Computed values

Calculations on monoclinic W7CrB8 [C2, #5] with SevenNet-0 (machine-learned potential) yield a volume of 10 A^3/atom.
With DFT-PBEsol, we obtain for orthorhombic Sb2GeO5 [Cmc21, #36] a ΔHf of -1.5 eV atom⁻¹.
With HSEsol+SOC, we obtain for a two-dimensional (2D) nanosheet of In4Se3S a theoretical largest energy gap near the Fermi level of 2.247 eV and a theoretical energy separation between the highest filled and lowest empty states of 2.247 eV.
Calculations on F substituting for O (site 3 of 3) in Ba2YFe3O8 [P4/mmm] (6.25% F) with DFT-r2SCAN (remark: not the ground state) yield a DOS near EF (about ±0.4 eV) of 0.226 states/eV per atom, an electron spin polarization in an energy window around EF of -82.45 %, a M_tot per cell of 27.84 Bohr magnetons and a largest local spin magnetic moment μ_spin of 3.791 Bohr magnetons.
With DFT-PBEsol, we obtain for arsenic replacing silicon in wadsleyite (magnesium orthosilicate) (substitution level 1/4) a M_tot per cell of 0.999 Bohr magnetons and a largest local spin magnetic moment μ_spin of 0.226 Bohr magnetons.
Calculations on monoclinic Mg2Ge2P3Sb [C2, #5] with DFT-HSE06 yield a volume of 24 A^3/atom.
With PET-OMat-S+D3(BJ) (machine-learned potential), we obtain for arsenic replacing sulfur (site 3 of 3) in triclinic Ag2SrGeS3Se [P1, #1] (substitution level 1/12) a substitution energy of 1.7 eV.
With DFT-HSE06, we obtain for sulfur replacing selenium (4-fold site) in orthorhombic BaSe3 (barium triselenide) [Cmcm, #63] (doped with 8.33% sulfur) a lattice parameter a of 8.474 Å, a b of 10.87 Å, a cell length c of 5.969 Å, a ⟨d⟩ from the doped site to its 2 NNs of 2.225 Å and a volume change per atom of -0.332 %.
With DFT-PBEsol, we obtain for lead replacing indium in orthorhombic InHf3N [Cmcm, #63] (substitution level 1/6) a DOS near EF (about ±0.4 eV) of 0.488 states/eV per atom.
With DFT-r2SCAN, we obtain for selenium replacing tellurium in tetragonal BaLi2SiTe4 [I-42m, #121] (substitution level 1/16) a lattice parameter a of 7.526 Å, a cell length c of 8.893 Å, a ⟨d⟩ from the doped site to its 3 NNs of 2.558 Å and a volume change per atom of -1.302 %.
Calculations on orthorhombic Pd2La2SiGe3 [Amm2, #38] with DFT-PBEsol yield a volume of 20 A^3/atom.
Calculations on a (10-10) thin film of Zn3NiZr2 (roughly 9 angstroms thick, using the ordered phase's crystallographic axes, outermost zinc atoms replaced by lithium) with HSE12 (remark: doubtful) yield an E_vac − EF of 3.3 eV.
With TM, we obtain for an orthorhombic Al2Ti(100) slab [Pmmn, #59] (6.2 Å thick film) an E_vac − EF of 3.7 eV.
With MS-PBEl, we obtain for a neutral Ti vacancy in Na2TiTeO6 [R3] (40-atom cell) a theoretical largest energy gap near the Fermi level of 1.611 eV and a theoretical energy separation between the highest filled and lowest empty states of 0.000 eV.
Calculations on a neutral C vacancy (site 1 of 2) in a sheet of ZnB2C8N8 (19-atom cell) with DFT-r2SCAN yield a M_tot per cell of 2 Bohr magnetons.
Calculations on Sc2AsSb [P4/mmm] with PET-OMat-S (machine-learned potential) (remark: without LO-TO splitting) yield a maximum zone-center phonon frequency (no LO-TO splitting) of 255 cm⁻¹.